Simulation summary

At the r2SCAN+rVV10 level, a bilayer with WSSe on top of PtTeS (remark: unreliable, as it has next to no gap) shows an interlayer binding energy of 16.84 meV Å⁻², an interlayer distance of 3.324 Å and an interface dipole of -0.335 eV.

According to r2SCAN+rVV10, a bilayer with CdPSe₃ on top of In2Se3-oct has an interlayer binding energy of 12.33 meV Å⁻², an interlayer distance of 3.522 Å and an interface dipole of -0.09 eV.

At the r2SCAN+rVV10 level, a bilayer with PtSSe on top of WSi₂N₄ shows an interlayer binding energy of 17.48 meV Å⁻², an interlayer distance of 3.405 Å and an interface dipole of 0.159 eV.

At the r2SCAN+rVV10 level, a bilayer with BiITe on top of WSi₂N₄ shows an interlayer binding energy of 14.66 meV Å⁻², an interlayer distance of 3.542 Å and an interface dipole of 0.127 eV.

At the r2SCAN+rVV10 level, a bilayer with Mo₀.₅W₀.₅Se₂ on top of PtSe₂ shows an interlayer binding energy of 15.94 meV Å⁻², an interlayer distance of 3.491 Å and an interface dipole of -0.056 eV.

At the r2SCAN+rVV10 level, a bilayer with MgPSe₃ on top of WSi₂N₄ shows an interlayer binding energy of 15.43 meV Å⁻², an interlayer distance of 3.422 Å and an interface dipole of 0.092 eV.

According to r2SCAN+rVV10, a bilayer with Mo₀.₂₅W₀.₇₅S₂ on top of WTe₂ has an interlayer binding energy of 17.68 meV Å⁻², an interlayer distance of 3.657 Å and an interface dipole of 0.09 eV.